{"formula": "BeSiP₂", "sg": "I-42d, no. 122", "xc": "r²SCAN", "remark": "without LO-TO splitting", "highest-frequency Γ mode without LO–TO splitting [cm^-1]": 595}
{"formula": "LiSe", "sg": "Cmce, no. 64", "xc": "r²SCAN", "remark": "doubtful: it relaxed to a cell whose proportions differ from the given one's by over 8%; without LO-TO splitting", "highest-frequency Γ mode without LO–TO splitting [cm^-1]": 304}